DFT results

crystal  space group  case  theory  remark  result
Hf2TaNbC4  C2/m  -  BLYP  -  mean density of states in a window of roughly ±0.2 eV centred on E_F 0.306 states/eV per atom
NbMo2CN2  Pm  -3.6% biaxial strain in (001), no Poisson relaxation  DFT-PBEsol  -  mean density of states in a window of roughly ±0.2 eV centred on E_F 0.376 states/eV per atom; strain energy E_s 69.56 meV atom⁻¹; half-trace of the in-plane stress tensor (compression negative) -30.11 GPa
SnMnSe3  R3  -1% uniaxial strain parallel to [0001]  DFT-r2SCAN  -  mean density of states in a window of roughly ±0.2 eV centred on E_F 0.428 states/eV per atom; spin polarisation near the Fermi level 38.43 %; largest on-site spin moment 4.229 Bohr magnetons
Ta2Nb3As5  C2/m  -  TPSS  -  mean density of states in a window of roughly ±0.2 eV centred on E_F 0.600 states/eV per atom
Sc3RuIr2P3  Amm2  +2% biaxial strain in the (010) plane  DFT (LDA)  -  mean density of states in a window of roughly ±0.2 eV centred on E_F 0.515 states/eV per atom; strain energy E_s 13.46 meV atom⁻¹; half-trace of the in-plane stress tensor (compression negative) 7.188 GPa
TaNbP2  P-6m2  -3% uniaxial strain parallel to [1-100]  optB88-vdW  -  mean density of states in a window of roughly ±0.2 eV centred on E_F 0.165 states/eV per atom; mean magnitude of the group velocity on the Fermi surface 3.472 10⁵ m/s
Cu4YLi  F-43m  -0.75% uniaxial strain parallel to [110]  DFT-r2SCAN  -  mean density of states in a window of roughly ±0.2 eV centred on E_F 0.589 states/eV per atom
Ni3Pt3FeMn  P-4m2  fixed MnFeCo3Ni3 cell  vdW-DF2  -  mean density of states in a window of roughly ±0.2 eV centred on E_F 0.750 states/eV per atom; spin polarisation near the Fermi level -21.90 %; largest on-site spin moment 3.249 Bohr magnetons
Ga2NP  P3m1  fixed Al2NP cell  DFT-PBE  -  mean density of states in a window of roughly ±0.2 eV centred on E_F 0.077 states/eV per atom
SnGeCO  P3m1  -  rSCAN  doubtful  mean density of states in a window of roughly ±0.2 eV centred on E_F 0.058 states/eV per atom
Pd2GeSi  P21/m  +1.5% shear, axes [001] and [100]  rSCAN  -  mean density of states in a window of roughly ±0.2 eV centred on E_F 0.279 states/eV per atom
Zn3SnS4  Cmmm  -  DFT-PBEsol  -  mean density of states in a window of roughly ±0.2 eV centred on E_F 0.163 states/eV per atom
Ni4GeSi3  Pm  biaxially strained by +1% in the (001) plane  DFT-PBEsol  -  mean density of states in a window of roughly ±0.2 eV centred on E_F 0.268 states/eV per atom
GaMn  P213  -  r2SCAN+rVV10  -  mean density of states in a window of roughly ±0.2 eV centred on E_F 0.517 states/eV per atom; spin polarisation near the Fermi level -66.83 %; largest on-site spin moment 3.304 Bohr magnetons
SnGaNi6  P-6m2  biaxially strained by +1.2% in the (0001) plane  DFT-PBEsol  doubtful  mean density of states in a window of roughly ±0.2 eV centred on E_F 0.820 states/eV per atom
VMnCa2O6  P4/mmm  -  DFT-PBEsol  -  mean density of states in a window of roughly ±0.2 eV centred on E_F 0.206 states/eV per atom; spin polarisation near the Fermi level -27.39 %; largest on-site spin moment 2.440 Bohr magnetons
NiVSi  F-43m  +4.5% biaxial strain in (111), no Poisson relaxation  DFT-PBE  -  mean density of states in a window of roughly ±0.2 eV centred on E_F 1.353 states/eV per atom; mean magnitude of the group velocity on the Fermi surface 1.238 10⁵ m/s; spin polarisation near the Fermi level 88.05 %; largest on-site spin moment 0.875 Bohr magnetons
NbTaAsP  Imm2  +1.6% uniaxial strain parallel to [010]  r2SCAN+rVV10  -  mean density of states in a window of roughly ±0.2 eV centred on E_F 0.135 states/eV per atom
Co6PtMn  P4/mmm  +1.12% shear, axes [001] and [100]  DFT-PBEsol  not the ground state; doubtful  mean density of states in a window of roughly ±0.2 eV centred on E_F 1.533 states/eV per atom; spin polarisation near the Fermi level -22.25 %; strain energy E_s 0.642 meV atom⁻¹
ReMoS4  P-6m2  fixed MoReSe4 cell  rev-vdW-DF2  -  mean density of states in a window of roughly ±0.2 eV centred on E_F 0.473 states/eV per atom; spin polarisation near the Fermi level 2.31 %; largest on-site spin moment 0.148 Bohr magnetons
SnHfS4  Cmmm  biaxially strained by +1.5% in the (001) plane  DFT-PBEsol  -  mean density of states in a window of roughly ±0.2 eV centred on E_F 0.061 states/eV per atom; strain energy E_s 3.696 meV atom⁻¹; half-trace of the in-plane stress tensor (compression negative) 1.814 GPa
β′-ZnAg  -  -  r2SCAN+D3(BJ)  -  mean density of states in a window of roughly ±0.2 eV centred on E_F 0.240 states/eV per atom; mean magnitude of the group velocity on the Fermi surface 14.56 10⁵ m/s
ThB6  Pm-3m  biaxially strained by -1.6% in the (001) plane  DFT-r2SCAN  -  mean density of states in a window of roughly ±0.2 eV centred on E_F 0.206 states/eV per atom; strain energy E_s 9.229 meV atom⁻¹; half-trace of the in-plane stress tensor (compression negative) -9.713 GPa
delta-WN  P-6m2  -  PW91  -  mean density of states in a window of roughly ±0.2 eV centred on E_F 0.533 states/eV per atom; mean magnitude of the group velocity on the Fermi surface 6.872 10⁵ m/s; energy difference ΔE with respect to the wurtzite phase 9.00 meV atom⁻¹